DFT results

Crystal  Case  Theory  Remark  Result
otherwise H-covered Ge(001)-2×1  reaction GeH4(g) → GeH3* + H* (dissociative adsorption; GeH3 goes to the Ge atom and H to the Sn atom) at the two atoms of one dimer (bare Ge and bare Sn), 2.56 nm² cell  r²SCAN+rVV10  -  transition-state interatomic distance of the Ge–Ge bond made in the reaction 3.07 Å; d(H–Sn) at the TS (bond formed) 1.91 Å; d(Ge–H) at the TS (bond cleaved) 1.94 Å; lower bound on the TS imaginary frequency 481 cm⁻¹
H-covered Si<sub>0.5</sub>Ge<sub>0.5</sub>(100)-(2×1) in which both atoms of every dimer carry one H each  reaction GeH4 → GeH3* + H* (opening one of the surface's Si-Ge bonds), slab cell with a surface area of 1.22 nm²  r²SCAN+rVV10  one random arrangement of the alloy  Ge-Ge separation at the saddle point (bond formed in the reaction) 3.62 Å; d<sub>TS</sub>(H–Si) of the bond formed in the reaction 1.72 Å; d<sub>TS</sub>(Ge–H) of the bond cleaved in the reaction 1.60 Å; d<sub>TS</sub>(Ge–Si) of the bond cleaved in the reaction 3.55 Å; lower limit of the transition-state imaginary frequency 97 cm⁻¹